We ran DFT-LDA on hexagonal CrIr(11-20) surface (space group P-6m2, no. 187) (d_slab = 4.0 Å) (remark: doubtful: the result may owe much to the strain of another method's geometry) and found that its WF is 4.67 eV. When triclinic ZrTa3Si4C8 (space group P1, no. 1) is calculated with r²SCAN, the ΔH_f is -0.10 eV atom⁻¹. When CaMgGe (space group Pnma) is calculated with HSEsol+SOC, the calculated minimum vertical band gap is 0.348 eV. When a Ti_{Zr} center (site 2 of 2) in hexagonal CaZr3N4 (space group P6_3/mmc, no. 194) (1-in-18 replacement) is calculated with DFT-LDA (remark: doubtful: it includes the strain energy of another functional's geometry), the ΔE_sub is 0.55 eV. When monoclinic In3Au2P5 (space group C2/m, no. 12) is calculated with r²SCAN, the mean atomic volume is 19.4 Å^3/atom. When rhombohedral BaLa3(10-10) surface (space group R-3m, no. 166) (d_slab = 10.8 Å) is calculated with r2SCAN+SOC (remark: doubtful: it includes the strain energy of another functional's geometry), the surface energy is 0.59 J/m². When the (0001) surface of SnNi2Se3 (space group P-3m1) (15.2 Å film) is calculated with WC, the WF is 4.60 eV. We ran r2SCAN+rVV10 on a 2D slab of triclinic CaSb2F12 (space group P-1, no. 2) (2 ML) and found that its cleavage energy is 0.27 J/m². When the (100) surface of HfZrTi2As2 (space group I4mm) (7.5 Å film) is calculated with HISS (remark: doubtful: it includes the strain energy of another functional's geometry), the surface energy is 2.17 J/m². When the (101) surface of Sr3Ga2O6 (space group I4/mmm) (11.3 Å film) is calculated with r²SCAN, the E_vac − E_CBM is 3.08 eV. We ran DFT-LDA on tetragonal FeCoNi4S8 (space group I-4m2, no. 119) and found that its average DOS within approximately ±0.4 eV of the Fermi level is 0.551 states/eV per atom. When a F_{O} center (14-fold site) in tetragonal Ba3GaO5 (space group I4/mcm, no. 140) (1-in-20 replacement) is calculated with r²SCAN, the average DOS within approximately ±0.4 eV of the Fermi level is 0.957 states/eV per atom.